Calculated properties

According to GGA-PBE, the (001) surface of ZrSnO4 [I41/amd] (6.9 Å film) has a surface energy of 1.80 J/m2.